Crystal  Symmetry  Method  Result
TiCrN2  P4/mmm, No. 123  DFT-r2SCAN  ρ 5.760 g/cm³; nearest-neighbor distance averaged over all atoms 2.089 Å; mean interatomic distance between titanium and its 6 nearest neighbouring atoms 2.097 Å; mean interatomic distance between chromium and its 6 nearest neighbouring atoms 2.097 Å
SrBaAl2  Amm2  DFT-PBEsol  formation energy per atom -0.13 eV/atom